DFT results

formula & space group & method & remark & net magnetic moment [μB per atom] \\
\hline
MnVO$_{2}$F$_{4}$ & #1 & r²SCAN+U & the magnetic order is undecided & 0.50 \\